At the rev-vdW-DF2 level, the reaction Ru(acac)2(CO)2* → Ru(CH3C(O)CHC(CH2)O)(acac)(CO)2* + H* on Ru(0001) precovered with 7.5 H per nm² (1.59 nm² cell, acac: acetylacetonate) (remark: this method missed its lab check on clean surfaces' barriers; any barrier to entering the layer is left out) shows a transition-state level on the energy profile, with the gas-phase reactant as zero of -2.43 eV.
According to RPBE//rev-vdW-DF2, the reaction Mo(CH2CHCH2)Cp(CO)2* → Mo(CH2CHCH)Cp(CO)2* + H* on Mo(110) precovered with 11.4 H per nm² (1.75 nm² cell) has a transition-state level on the energy profile, with the gas-phase reactant as zero of 0.02 eV and a change in transition-state energy from the clean surface, with both energies relative to the gas of 1.49 eV.